Computed values

The reaction O-H* + Ru(EtCp)2 → O-Ru(EtCp)* + EtCpH (Ru(EtCp)2 = bis(ethylcyclopentadienyl)ruthenium) at a full inhibitor layer of trimethoxy(phenyl)silane (bound by SiPh(OMe)3 + H* → SiC8H11O2* + CH4O; 2.1 per nm²), less one molecule per cell, on amorphous SiO2 with 4.1 OH per nm² (1.45 nm² cell) was studied in rev-vdW-DF2//r²SCAN+rVV10 (remark: not checked against measurements; one patch of a glass that a learned potential made; the reference layer relaxed to a lower form; the slab has a lower form), where its apparent barrier (transition state vs. separated reactants) equals 0.98 eV, its activation barrier relative to the adsorbed state equals 1.84 eV, its E(adsorbed products) − E(separated reactants) equals 0.42 eV and its ΔE_rxn (separated reactants → separated products) equals 2.08 eV.
Within optB88-vdW//r²SCAN+rVV10, the reaction [C4H10O3P]* + Ru(tmm)(CO)3 → [C4H10O3P]Ru(tmm)(CO)2* + CO (Ru(tmm)(CO)3 = tricarbonyl(trimethylenemethane)ruthenium) at a full inhibitor layer of butylphosphonic acid (bound by BuPO3H2 → PC4H10O3* + ½ H2; 5.6 per nm²) on TiN (100), bare (surface cell area 1.78 nm²) (remark: not checked against measurements; from a constrained structure, not a true saddle) is found to have an apparent barrier (transition state vs. separated reactants) of 8.85 eV.
The reaction C2H3O2* + H2 → AcOH + H* at a full inhibitor layer of acetic acid (bound by AcOH → C2H3O2* + ½ H2; 7.6 per nm²) on bare Ru(0001) (1.57 nm² cell) was studied in r²SCAN+rVV10 (remark: this method missed its lab check on layers' densities and losses), where its apparent barrier (transition state vs. separated reactants) equals 1.28 eV, its E(adsorbed products) − E(separated reactants) equals 0.68 eV, its ΔE_rxn (separated reactants → separated products) equals 1.78 eV, its reaction energy including product desorption, relative to the separated reactants, with the surface annealed equals 1.29 eV and its desorption energy E_des of the gas-phase product equals 1.10 eV.
Within r²SCAN+rVV10, the reaction O-H* + GaMe3 → O-GaMe2* + CH4 (GaMe3 = trimethylgallium) at a full inhibitor layer of aniline (bound by aniline + OH* → C6H6N* + H2O; 4.5 per nm²) on amorphous Al2O3 with 7.2 OH per nm² (1.11 nm² cell) (remark: not checked against measurements; one patch of a glass that a learned potential made; the slab has a lower form) is found to have an apparent barrier (transition state vs. separated reactants) of 0.97 eV, an activation barrier relative to the adsorbed state of 1.39 eV, a ΔETS, inhibited minus uninhibited surface, each at its best site of 1.87 eV, an E(adsorbed products) − E(separated reactants) of 0.19 eV and a ΔE_rxn (separated reactants → separated products) of -0.95 eV.
The reaction [C5H13O2Si]* + Mo(PhEt)2 → [C5H13O2Si]Mo(PhEt)* + PhEt (Mo(PhEt)2 = bis(ethylbenzene)molybdenum) at a full inhibitor layer of trimethoxy(propyl)silane (bound by Si(nPr)(OMe)3 → SiC5H13O2* + CH2O* + ½ H2; 2.0 per nm²) on bare (110) face of molybdenum (surface cell area 1.54 nm²) was studied in optB88-vdW//r²SCAN+rVV10 (remark: not checked against measurements; from a constrained structure, not a true saddle), where its apparent barrier (transition state vs. separated reactants) equals 0.75 eV and its activation barrier relative to the adsorbed state equals 1.85 eV.
Within ωB97M-V//r²SCAN+rVV10, the reaction Mo(CO)6 → Mo(CO)5* + CO at a full inhibitor layer of trichloro(propyl)silane (bound by Si(nPr)Cl3 + H* → SiC3H7Cl2* + HCl; 2.6 per nm²) on amorphous Si3N4 with 4.3 NH2 and 4.3 NH per nm² (1.16 nm² cell) (remark: not checked against measurements; its edge-sharing tetrahedra may be unusually reactive; one patch of a glass that a learned potential made; the slab has a lower form) is found to have an apparent barrier (transition state vs. separated reactants) of 1.67 eV, an activation barrier relative to the adsorbed state of 2.35 eV, a ΔETS, inhibited minus uninhibited surface, each at its best site of 1.11 eV, an E(adsorbed products) − E(separated reactants) of 0.84 eV and a ΔE_rxn (separated reactants → separated products) of 0.86 eV.
Within r²SCAN on r²SCAN+rVV10 geometries, the reaction Si-N + HBr → Si-Br + H-N of one molecule with one Si-N bond in a-SiCN:H with 39 at.% H (modeled as Si36N22C28H54) (one typical site, r(Si–N) = 1.77 Å, CN of attacked Si = 3 N + 1 C, CN of leaving N = 3 Si, θ(Si–N–Si) = 118°, 122° from the reacting bond) (remark: barely checked against measurements; the glass is a bond-switching model; probably about 0.2 eV too low, to judge by coupled cluster on molecules; the highest of 2 saddles) is found to have a reaction barrier measured from the free molecule and the empty glass of 0.45 eV.
Within r²SCAN+rVV10, the reaction O-H* + HfCp2Cl2 → O-Hf(C5H5)2Cl* + HCl (HfCp2Cl2 = dichlorobis(cyclopentadienyl)hafnium) at a full inhibitor layer of bis(dimethylamino)dimethylsilane (bound by SiMe2(NMe2)2 + H* → SiC4H12N* + C2H7N; 1.7 per nm²) on OH-terminated amorphous HfO2 (6.7 OH nm⁻²) (surface cell area 1.19 nm²) (remark: not checked against measurements; from a constrained structure, not a true saddle; one patch of a glass that a learned potential made) is found to have an apparent barrier (transition state vs. separated reactants) of 0.73 eV, an activation barrier relative to the adsorbed state of 1.40 eV and a ΔETS, inhibited minus uninhibited surface, each at its best site of 1.29 eV.